formula  symmetry  functional  result
Sr3O2(PO4)  Cmc21  r2SCAN and HSE06  longitudinal e_max 0.52 C/m²; largest longitudinal piezoelectric charge coefficient 4.6 pC/N; highest shear-mode piezoelectric charge coefficient 5.8 pC/N; absolute value of the hydrostatic piezoelectric charge coefficient 6.5 pC/N; maximum longitudinal g coefficient 47.3 mV m/N; maximum k_t² 2.2 %
ordered In0.5Al0.5N  Pmc21, no. 26  r2SCAN  C44 79.8 GPa; C55 76.6 GPa; C66 74.8 GPa